Computed values

According to r²SCAN molecular dynamics, the recoil ejection of GeF from the surface of F-modified Ge(100) (6.3 F atoms/nm² added to the clean p(2×2) buckled-dimer surface) (6.209 eV of recoil energy imparted along the outward normal to the entire GeF moiety, attached via 3 Ge–Ge bonds with its Ge lying 1.64 Å beneath the topmost atom, 1.28 nm² simulation cell, 0 K, single run) has a normal translational energy of GeF at t = 155.4 fs of 1.05 eV and a normal translational energy of GeF at t = 191.36 fs of 0.87 eV.